NH3-promoted aqueous hydrolysis of SiH3-H at the Si-H bond, 3 further explicit waters, etchant at 1 mol/L, an alternative to the lowest path found, associative path
functional: ωB97M-V/SMD//B3LYP-D4
remark: this method missed its lab check
Gibbs energy of activation at 25 °C taken as the largest increase from the reactants or any preceding minimum: 94.7 kJ mol⁻¹

amorphous In-Ga oxide (In:Ga = 1:5), O atom (neighbours Ga at 1.83 Å (which has 4 O), Ga at 1.89 Å (4 O), In at 2.18 Å (4 O); 3.29 Å from the defect) at interstitial H (charge -1; as H on metal; nearest metals In at 1.8 Å, Ga at 2.5 Å, Ga at 2.7 Å, Ga at 2.9 Å and Ga at 3.0 Å)
functional: HSE06 on r²SCAN geometries
remark: such values missed their lab check; a learned potential made the glass; usually not the lowest form at this charge
¹⁷O quadrupolar coupling constant C_Q: 4.96 MHz
asymmetry ηQ of the quadrupole coupling tensor: 0.77